Simulation summary

Crystal	Theory	Softest optical mode frequency at q = 0 (negative if unstable) [1/cm]
half-Heusler PdYSb	r2SCAN	142.1